Mg3Fe2O7(1 1 0) surface (Cmc21, #36), O termination above Mg and O, from the bulk band edges; r²SCAN+U; ionization potential: 6.06 eV
MgGa2Se2S2 (R-3m, #166), silicon substitutional on gallium (SiGa); HSE (remark: further charges may be stable); (+1/-1) level relative to the valence band maximum: 2.35 eV; (+1/-1) level's depth below the conduction band minimum: 0.03 eV
KNa2P3O9(0 1 0) surface (P-1, #2), a half layer of O termination above K, a half layer of O and P; r²SCAN; Δz of surface O (positive away from the slab center): -0.03 angstrom
ScNi2In (Fm-3m, #225), neutral vacancy on the scandium sublattice (VSc), in the scandium-rich limit; r²SCAN; ΔEf without atomic relaxation: 3.72 eV